First-principles data

HSE06 hybrid DFT run on Σ3(55-7)/(-1-13)[1-10] asymmetric tilt GB in diamond cubic C (remark: not checked against measurements; a lower structure may exist; may depend on the cell's size) finished: γ_GB = 2.574 J m-2